## (101̄0) hexagonal nickel(II) sulfide surface, 11.8 Å thick layer
DFT-PBEsol results
average nearest-neighbor distance: 2.303 angstrom
film thickness t from the outermost nuclear positions: 10.66 angstrom
separation of the closest pair of atoms: 2.286 angstrom

## Ta₂VNbO₁₀ (No. 38)
WC results
ΔHf: -2.67 eV per atom

## InGaAlP₃ (No. 156)
DFT-r2SCAN results
remark: doubtful: it includes the strain energy of another functional's geometry
ΔHf: -0.52 eV per atom

## YTaSe₂S₄ (No. 6)
r²SCAN+D3(BJ) results
density: 5.293 g cm⁻³
average nearest-neighbor distance: 2.376 angstrom
cell parameter a: 5.237 angstrom
lattice parameter b: 3.579 angstrom
unit cell dimension c: 9.370 angstrom
interaxial angle β in the conventional cell: 96.69 deg

## In5GaP3As3 (Cm)
revPBE results
remark: doubtful: it includes the strain energy of another functional's geometry
excess enthalpy over a mechanical mixture of Cm In₂PAs and Cm Ga₂PAs: 7.880 meV atom⁻¹

## ordered Cd₀.₅Zn₀.₅S₀.₅Se₀.₅ (No. 160), Ga_Zn, 1 of 7 replaced
PBE+D3(BJ) results
remark: doubtful: it includes the strain energy of another functional's geometry
energy of substitution: 0.99 eV

## (0 0 1) monoclinic GaAlO₃ surface (No. 12), 11.0 Å thick layer
DFT (LDA) results
IP: 7.13 eV

## (1 0 0) RuIrCo surface (No. 44), 4.0 Å thick layer
DFT-PBE results
density of states N(E) averaged over approximately EF ± 0.2 eV: 1.616 states/eV per atom
spin polarization ratio near the Fermi energy: -16.02 %
highest spin moment of any atom: 1.699 Bohr magnetons

## ordered W₀.₅Mo₀.₅S₀.₅Te₁.₅ (No. 156), In_Mo, 1 of 4 replaced
DFT-r2SCAN results
remark: doubtful
total magnetic moment per cell: 0.949 Bohr magnetons

## Ga4N3As (Amm2)
DFT-PBEsol results
density of states N(E) averaged over approximately EF ± 0.4 eV: 0.080 states/eV per atom

## (1 0 0) anatase hafnium oxide surface, 4.0 Å thick layer
DFT-r2SCAN results
surface energy per unit area: 1.09 J/m2

## ordered W₀.₅Mo₀.₅Al₅ (No. 149), Ga_Al (site 5 of 5), 1 of 30 replaced
DFT-PBE results
energy of substitution: 0.25 eV

## Ti2BC (P21/m), (100) surface, 8.7 Å film
DFT-r2SCAN results
calculated electronic band gap: 0.00 eV

## C40 HfSn₂, Ti_Hf, x_Ti = 11.1%
DFT-PBE results
density of states N(E) averaged over approximately EF ± 0.4 eV: 0.427 states/eV per atom

## ordered Si₀.₅Ge₀.₅ (No. 44)
PBE0@PBE results
calculated largest spacing between adjacent energy levels near the Fermi level: 1.567 eV
calculated E_gap (HOMO-LUMO): 1.567 eV
observed: Si0.5Ge0.5 (alloy, amorphous): optical gap 1.45 eV (film, hydrogenated a-Si,Ge:H, about 50 at.% Ge, glow discharge, Tauc plot)

## RuNiGeSi (No. 4)
PET-OMat-S (machine-learned potential) results
bulk elastic modulus: 172 GPa

## WRe₂S₃Se₃, two-dimensional crystal
MACE-MPA-0 (machine-learned potential) results
ΔHf: -0.43 eV per atom

## Al₃NAs₂ (No. 119)
HSE06@PBE results
calculated electronic band gap: 0.90 eV

## TlGaSeTe (No. 160), two-dimensional crystal, 1 ML
r²SCAN+D3(BJ) results
calculated electronic band gap: 1.57 eV

## TiPtSi (No. 62), In_Si, 1 of 8 replaced
optB88-vdW results
remark: doubtful: it includes the strain energy of another functional's geometry
energy of substitution: 2.19 eV

## ordered H₂Cd₀.₅Zn₀.₅O₂ (No. 10)
DFT (LDA) results
calculated electronic band gap: 1.85 eV

## MgPdPt₂N₃F₃ (No. 6)
DFT-PBEsol results
density of states N(E) averaged over approximately EF ± 0.4 eV: 0.365 states/eV per atom

## ordered AlAs₀.₂₅Sb₀.₇₅ (No. 215)
PET-OMat-S (machine-learned potential) results
volume: 28.5 Å^3/atom

## nickel phosphorus trisulfide (No. 12)
PBE+D3(BJ) results
remark: not the ground state
volume: 17.8 Å^3/atom

## (1 1 0) tin disulfide surface (No. 205), 6.8 Å thick layer
DFT-HSE06 results
conduction band minimum below the vacuum level: 5.15 eV
observed: SnS2 (P-3m1): electron affinity 4.2 eV

## (0 0 1) MoSi2-type Au₂Al surface (No. 139), 13.1 Å thick layer
DFT-PBEsol results
density of states N(E) averaged over approximately EF ± 0.2 eV: 0.273 states/eV per atom

## MgGeTi₂O₆ (No. 146)
PBEsol+U results
volume: 11.0 Å^3/atom

## (101̄0) hcp platinum surface, 4.8 Å thick layer
MEAM (force field) results
surface energy per unit area: 1.28 J/m2
observed: Pt (Fm-3m): mean surface energy 2.28 J/m² (solid at melting point)

## (0 1 0) lead sesquioxide surface (No. 63), 11.1 Å thick layer
DFT-PBEsol results
surface energy per unit area: 0.33 J/m2

## Zr3S4Se2 (C2/m)
PBE+D3(BJ) results
ΔHf: -1.56 eV per atom

## (0 1 0) ordered Na₀.₅Li₀.₅H₂N surface (No. 43), 10.5 Å thick layer
DFT-PBEsol results
calculated electronic band gap: 2.32 eV

## In (Im-3m), Cd substituting for In, 1 in 32
DFT-r2SCAN results
remark: doubtful: it includes the strain energy of another functional's geometry
energy of substitution: 0.03 eV